hydroxylated monoclinic ZrO2(-111), with 4.5 bridging OH per nm², surface Zr atom (bonded to 7 O, and to O of the adsorbate; 1.2 Å below the adsorbate-free surface's top heavy atom) beside intact adsorbed dicobalt hexacarbonyl tert-butylacetylene, coverage 0.75 per nm² / HSE06 ΔSCF on r2SCAN+rVV10 geometries (remark: its lab check passed, but had no case like this; its calibration, in a metal, may not carry over; at best metastable, as a reacted form is lower; less sure, as electrons probably drifted into a level that the hole pulls down; less sure for a transition metal in a compound) / core-level Zr 3d5/2 binding energy (from the vacuum level of the adsorbate-free surface, calibrated to one measured line) 186.67 eV
clean, distorted cubic TaN(100) surface, Zr atom (bonded to 4 Cl, and to N and 2 Ta of the surface) of intact adsorbed ZrCl4, areal coverage of 0.65 per square nanometer / RPBE ΔSCF on r2SCAN+rVV10 geometries (remark: its lab check passed, but had no case like this; the thin slab distorts; the surface is metastable, as it has a lower form; the slab is probably too thin, so it may be 0.4 eV off; its calibration, in a metal, may not carry over; less sure for a transition metal in a compound) / core-level Zr 3d5/2 binding energy (from the Fermi level, calibrated to one measured line) 179.88 eV
bare Ge(100), with buckled dimers (p(2×2)), Zr atom (in Cl3Zr; bonded to 3 Cl, and to 3 Ge of the surface) of the adsorbed product of the step ZrCl4 → ZrCl3* + Cl*, coverage 0.78 per nm² / r2SCAN ΔSCF on r2SCAN+rVV10 geometries (remark: its lab check passed, but had no case like this; its calibration, in a metal, may not carry over; the product may have lower forms; less sure, as electrons probably drifted into a level that the hole pulls down; less sure for a transition metal in a compound) / core-level Zr 3d5/2 binding energy (from the vacuum level of the adsorbate-free surface, calibrated to one measured line) 185.59 eV
bare CoSi₂(111) slab whose topmost trilayer is Si–Co–Si, Zr atom (bonded to 3 N and C, and to 3 Co of the surface) of intact adsorbed ZrCp(NMe2)3, areal coverage of 0.91 per square nanometer / PBEsol ΔSCF on r2SCAN+rVV10 geometries (remark: its lab check passed, but had no case like this; partly dissociated, with a bond stretched by over 18%; its calibration, in a metal, may not carry over; less sure for a transition metal in a compound) / core-level Zr 3d5/2 binding energy (from the Fermi level, calibrated to one measured line) 180.36 eV
bare, unpassivated (110) GaAs, Zr atom (bonded to 4 N, and to As of the surface) of intact adsorbed Zr(NMe2)4, areal coverage of 0.74 per square nanometer / r2SCAN ΔSCF on r2SCAN+rVV10 geometries (remark: its lab check passed, but had no case like this; its calibration, in a metal, may not carry over; less sure, as electrons probably drifted into a level that the hole pulls down; less sure for a transition metal in a compound) / core-level Zr 3d5/2 binding energy (from the vacuum level of the adsorbate-free surface, calibrated to one measured line) 185.92 eV
2×1-reconstructed Si(100) slab with both atoms of every dimer singly F-terminated, Zr atom (bonded to 4 N, and to F of the surface) of intact adsorbed Zr(NMe2)4, areal coverage of 0.85 per square nanometer / HSE06 ΔSCF on r2SCAN+rVV10 geometries (remark: its lab check passed, but had no case like this; its calibration, in a metal, may not carry over; at best metastable, as a reacted form is lower; less sure for a transition metal in a compound) / core-level Zr 3d5/2 binding energy (from the vacuum level of the adsorbate-free surface, calibrated to one measured line) 186.44 eV
hydroxylated α-Al2O3(0001), with 15.3 bridging OH per nm², Zr atom (in a molecule with no bond to the surface; bonded to 3 N and 5 C) of intact adsorbed ZrCp(NMe2)3, coverage 0.73 per nm² / HSE06 ΔSCF on r2SCAN+rVV10 geometries (remark: its lab check passed, but had no case like this; its calibration, in a metal, may not carry over; less sure for a transition metal in a compound) / core-level Zr 3d5/2 binding energy (from the vacuum level of the adsorbate-free surface, calibrated to one measured line) 184.53 eV